Computed values

α-quartz SiO2 (space group P3221), Ga on Si's site next to Ge on Si's site, charge +1, spin 1, about C1 symmetry, nucleus: O with 1 Si at 1.61 Å and 1 Ga at 1.74 Å, 2.82 Å from the atom with the most spin by r2SCAN on HSE06 geometries → quadrupole coupling eQVzz/h of ¹⁷O -4.69 MHz, net spin on the atom (in its Voronoi cell) 0.141 electrons
theta-alumina, V_O-Mg_Al, charge 0, spin 1/2, on the O site with 3 Al at a mean 1.83 Å and the Al site with 6 O at a mean 1.93 Å, about C1 symmetry, nucleus: O with 3 Al at 1.74 to 1.89 Å, 1.74 Å from the atom with the most spin, the lower in isotropic coupling's size of 2 such by r2SCAN on HSE06 geometries (remark: this charge is never the stable one) → quadrupole coupling eQVzz/h of ¹⁷O 3.90 MHz, net spin on the atom (in its Voronoi cell) 0.039 electrons
monoclinic HfO2 (space group P21/c), C on O's site next to Mg on Hf's site, charge +1, spin 1/2, on the O site with 3 Hf at a mean 2.08 Å, about C1 symmetry, nucleus: O with 4 Hf at 2.12 to 2.27 Å and 1 O at 2.42 Å, 2.47 Å from the atom with the most spin by r2SCAN on HSE06 geometries → quadrupole coupling eQVzz/h of ¹⁷O -0.96 MHz, net spin on the atom (in its Voronoi cell) 0.022 electrons
monoclinic ZrO2 (space group P21/c), Ti on Zr's site next to a vacancy of O, charge -1, spin 1/2, on the O site with 3 Zr at a mean 2.09 Å, about C1 symmetry, nucleus: O with 2 Zr at 2.03 to 2.12 Å and 1 Ti at 2.04 Å, 2.04 Å from the atom with the most spin by PBEsol on HSE06 geometries (remark: the sign means little, as η is near 1) → quadrupole coupling eQVzz/h of ¹⁷O -0.58 MHz